Computed values

r²SCAN run on Co5Nb4Sb5 (I-4) finished: mean Bader charge (Nb) = 1.18 e, mean Bader charge (Co) = -0.71 e, mean Bader charge (Sb) = -0.24 e
HSE run on BaCuHgF6 (C2) finished: computed band gap = 4.8 eV